DFT results

Calculations on the initial uptake of tricarbonyl(trimethylenemethane)ruthenium with no inhibitor on TiN(111), with a full layer of O in the places of the next N, and H on one O in three versus amorphous SiO2 with 4.1 OH per nm² (precursor at 10 Pa) with transition-state theory on optB88-vdW//r²SCAN+rVV10 (no better than guessing on published processes) (remark: r2SCAN+rVV10 missed its lab check on sticking probabilities; first steps on ideal surfaces, not a film's selectivity; one patch of a glass that a learned potential made; the reference surface relaxed to a lower form; the slab has a lower form; this approach missed its lab check on selectivity; uptake on oxidised TiN may be too low) yield a log₁₀(r(oxidised TiN)/r(SiO2)), T = 150 °C of -8.0.